Formula, Space group, Case, Method, Result
Cu3Au-type Pt3Ti, -, "Sc substituting for Ti, 1 in 8", PET-OMat-S (machine-learned potential), substitution energy -1.0 eV
Y3PTe2, -, "(10-10)-oriented slab, about 11 Å thick (on the ordered crystal's own axes), with S for the outermost Te", DFT-HSE06, calculated band gap 0.0 eV
Al6Ga3Zn2, #166, -, DFT-r2SCAN, lattice constant a 2.839 Å; lattice constant c 75.64 Å
Al2CoFe4 (0001), #166, 5.8 Å film, SevenNet-0 (machine-learned potential), surface energy 2.8 J/m2